Computed values

Au3NbTe4 (P-43m) by PBEsol's harmonic phonons → zero-point shift of the gap at a fixed lattice -31 meV, shift of the gap at 300 K at a fixed lattice -105 meV
tetragonal BiOI (P4/nmm) by PBEsol's harmonic phonons → zero-point shift of the gap at a fixed lattice -124 meV, shift of the gap at 300 K at a fixed lattice -225 meV
trigonal I2Sr (P-3m1) by PBEsol's harmonic phonons → zero-point shift of the gap at a fixed lattice -97 meV, shift of the gap at 300 K at a fixed lattice -215 meV